AlSn4Sb5 (space group R3m) by r²SCAN+rVV10 -> calculated minimum direct band gap 0.55 eV, calculated E_g (with SOC) 0.11 eV
BaLaCuTe2Se (space group Cmcm) by HSE06 -> calculated minimum direct band gap 1.83 eV, calculated E_g (with SOC) 1.22 eV, calculated SOC-corrected minimum direct gap 1.70 eV
BiCuGe2S6 (space group C2/c) by HSE06 -> calculated minimum direct band gap 1.99 eV, calculated E_g (with SOC) 1.40 eV, calculated SOC-corrected minimum direct gap 1.53 eV
Ag2Ga2TeSe3 (space group C2) by HSE06 -> calculated minimum direct band gap 1.37 eV, calculated E_g (with SOC) 1.27 eV, calculated SOC-corrected minimum direct gap 1.27 eV
NaAtBr2 (space group R-3m) by HSE06 -> calculated minimum direct band gap 1.78 eV, calculated E_g (with SOC) 1.32 eV, calculated SOC-corrected minimum direct gap 1.40 eV
SrLa2SnO6 (space group R-3) by HSE06 -> calculated minimum direct band gap 5.83 eV, calculated E_g (with SOC) 5.34 eV, calculated SOC-corrected minimum direct gap 5.82 eV
In4SnSe7 (space group Pc) by HSE06 -> calculated minimum direct band gap 2.24 eV, calculated E_g (with SOC) 2.14 eV, calculated SOC-corrected minimum direct gap 2.14 eV
C5H8AgBrN2 (space group C2/c) by HSE06 -> calculated minimum direct band gap 4.07 eV, calculated E_g (with SOC) 3.99 eV
KNaWS4 (space group P21/m) by HSE06 -> calculated minimum direct band gap 2.60 eV, calculated E_g (with SOC) 2.56 eV, calculated SOC-corrected minimum direct gap 2.60 eV
selenium monosulfide (SeS) (space group C2) by GW (G0W0@r²SCAN) -> calculated minimum direct band gap 2.78 eV, quasiparticle renormalization factor Z at the VBM 0.74, quasiparticle weight at the conduction band minimum 0.75, calculated E_g (with SOC) 2.64 eV, calculated SOC-corrected minimum direct gap 2.73 eV
Li2AcInO4 (space group I-42m) by HSE06 -> calculated minimum direct band gap 4.24 eV, calculated E_g (with SOC) 4.01 eV, calculated SOC-corrected minimum direct gap 4.01 eV
NaAgGeF6 (space group P-31c) by HSE06 -> calculated minimum direct band gap 4.59 eV, calculated E_g (with SOC) 4.50 eV